Formula & Symmetry & Case & Method & Remark & Result \\
\hline
Fe$_3$As & Pm$\bar{3}$m, no. 221 & (111) surface, 4.1 Å thick film & DFT (PBEsol) & - & computed band gap E$_g$ 0.0 eV \\
V3RuTe6 & R-3 & - & DFT (PBEsol) & not the ground state & ΔH$_f$ -0.2 eV/atom \\
Ca$_2$LaBiO$_6$ & R$\bar{3}$, no. 148 & (11$\bar{2}$0) surface, 12.0 Å thick film & r2SCAN+D3(BJ)-ATM & - & E$_{vac}$ − E$_{VBM}$ 5.8 eV \\
MgAu$_5$Cu$_4$ & P4/mmm, no. 123 & neutral V$_{\mathrm{Mg}}$ center, supercell of 40 atoms & DFT (PBEsol) & - & mean density of states in a window of roughly ±0.4 eV centred on E$_F$ 0.300 states/eV per atom \\
YSc$_7$N$_8$ & Fm$\bar{3}$m, no. 225 & neutral V$_{\mathrm{Sc}}$ center (site 1 of 2), 32 atoms per supercell, pure elements as reference & BEEF-vdW & doubtful & E$_{form}$ 8.7 eV \\
Hf3Zr2S5Se5 & Cm & sheet, 1 layer & HSE06+D3(BJ) & - & computed band gap E$_g$ 1.5 eV \\
MoSiC$_2$ & R3m, no. 160 & neutral V$_{\mathrm{C}}$ center (next to 3 Mo and 1 Si), supercell of 32 atoms & TM & - & mean density of states in a window of roughly ±0.4 eV centred on E$_F$ 0.398 states/eV per atom \\
K$_3$NbSe$_2$Te$_2$ & Fmm2, no. 42 & - & PBE0 & - & computed largest energy gap near the Fermi level 2.625 eV; computed electronic gap between occupied and empty levels 2.625 eV \\
Sr2MgPt2Sn3 & Cm & (010) surface, 6.6 Å film & PET-OMat-S (machine-learned potential) & - & surface energy 0.8 J m⁻² \\
alpha-magnesium sesquicarbide & - & Zn$_{\mathrm{C}}$ center (2-fold site), 1-in-24 replacement & r2SCAN meta-GGA & - & ΔE$_{sub}$ 4.9 eV \\
Mg$_3$CdSn$_2$O$_8$ & Imm2, no. 44 & neutral Cd$_{\mathrm{Mg}}$ center (6-fold site), supercell of 28 atoms & PBEsol+D3 & - & computed largest energy gap near the Fermi level 1.205 eV; computed electronic gap between occupied and empty levels 1.205 eV \\
Ca$_2$Ir$_3$RhP$_4$ & C222, no. 21 & S$_{\mathrm{P}}$ center (site 1 of 3), 1-in-12 replacement & DFT-LDA & - & mean density of states in a window of roughly ±0.4 eV centred on E$_F$ 0.455 states/eV per atom \\
CoCuSnBi & P3m1 & (11-20) surface, 4.1 Å film & r2SCAN meta-GGA & - & avg. NN distance r$_{NN}$ 2.519 Å; film thickness (nucleus to nucleus) 2.812 Å; closest atom–atom distance 2.496 Å \\
Nb$_2$Sn$_2$Te$_5$SSe$_2$ & Cm, no. 8 & - & PET-OMat-S (machine-learned potential) & doubtful: it includes the strain energy of another functional's geometry & ΔH$_f$ -0.3 eV/atom \\
AuCl$_2$ (gold(I,III) chloride) & Cmce, no. 64 & - & optB88-vdW & - & mean density of states in a window of roughly ±0.4 eV centred on E$_F$ 0.533 states/eV per atom \\
SrCa$_2$Pt$_9$ & C2/m, no. 12 & Mg$_{\mathrm{Ca}}$ center, 1-in-6 replacement & r2SCAN+SOC & - & mean density of states in a window of roughly ±0.4 eV centred on E$_F$ 0.566 states/eV per atom \\
Sr2PtZn & P21/m & (100) surface, 17.3 Å film & HSE06 hybrid DFT & - & workfunction 2.9 eV \\
Cu$_2$ZnSiO$_4$ & C2/m, no. 12 & (010) surface, 7.0 Å thick film & SevenNet-0+D3(BJ) (machine-learned potential) & - & surface energy 1.0 J m⁻² \\
Mo$_2$P$_3$ & P$\bar{6}$m2, no. 187 & Se$_{\mathrm{P}}$ center (6-fold site), 1-in-21 replacement & r2SCAN-L & - & mean density of states in a window of roughly ±0.4 eV centred on E$_F$ 0.279 states/eV per atom \\
Ba4Au2AsP & P2/m & Cd substituting for Au (site 1 of 2), 1 in 8 & HSE06 hybrid DFT & - & computed largest energy gap near the Fermi level 0.935 eV; computed electronic gap between occupied and empty levels 0.000 eV \\
Pd (palladium) & Fm$\bar{3}$m, no. 225 & substitutional vanadium impurity, 1-in-27 replacement & HISS & - & mean density of states in a window of roughly ±0.4 eV centred on E$_F$ 1.001 states/eV per atom \\
Sr$_2$Au$_3$Ga & Pmm2, no. 25 & neutral Au$_{\mathrm{Ga}}$ center, supercell of 24 atoms & r2SCAN meta-GGA & - & mean density of states in a window of roughly ±0.4 eV centred on E$_F$ 0.473 states/eV per atom \\
Zr$_2$IrCo$_3$ & R$\bar{3}$m, no. 166 & neutral V$_{\mathrm{Ir}}$ center, supercell of 24 atoms & DFT (PBEsol) & - & mean density of states in a window of roughly ±0.4 eV centred on E$_F$ 1.266 states/eV per atom \\
TiNb$_2$C$_2$ & C2/c, no. 15 & (110) surface, 13.3 Å thick film & r2SCAN meta-GGA & - & mean density of states in a window of roughly ±0.2 eV centred on E$_F$ 0.494 states/eV per atom \\
Ba3Sr2SnS6 & C2 & - & r2SCAN meta-GGA & - & energy relative to the composition-weighted average of Ba$_5$SnS$_6$ and Sr$_5$SnS$_6$ in their C2/m forms 6.527 meV/atom \\
HfZr2 & Cmcm & (001) surface, 5.1 Å film & GAM & - & mean density of states in a window of roughly ±0.2 eV centred on E$_F$ 1.716 states/eV per atom \\
Ti$_3$Nb$_2$Ru$_5$ & P4/mmm, no. 123 & - & vdW-DF3-opt2 & - & mean density of states in a window of roughly ±0.2 eV centred on E$_F$ 0.711 states/eV per atom \\
In7GaSb8 & Pmm2 & neutral Sb vacancy (site 2 of 6), 32-atom cell & r2SCAN meta-GGA & - & computed electronic gap between occupied and empty levels 0.000 eV \\
AuCu$_4$Si & C2/m, no. 12 & neutral Si$_{\mathrm{Au}}$ center, supercell of 24 atoms & r2SCAN+SOC & - & mean density of states in a window of roughly ±0.4 eV centred on E$_F$ 0.300 states/eV per atom \\
InGa$_3$AsBiSb$_2$ & Fmm2, no. 42 & - & r2SCAN meta-GGA & - & ΔH$_f$ -0.2 eV/atom \\
Li$_2$RaGeSe$_4$ & I$\bar{4}$2m, no. 121 & neutral V$_{\mathrm{Se}}$ center, 32 atoms per supercell, pure elements as reference & r2SCAN meta-GGA & - & E$_{form}$ 2.2 eV \\
rock salt plutonium monobismuthide & - & La$_{\mathrm{Pu}}$ center, 1-in-16 replacement & r2SCAN meta-GGA & - & mean density of states in a window of roughly ±0.4 eV centred on E$_F$ 1.225 states/eV per atom; spin polarization around the Fermi energy 93.65 %; net spin magnetisation per cell 75.14 Bohr magnetons; largest single-site spin moment (m$_{max}$) 5.142 Bohr magnetons \\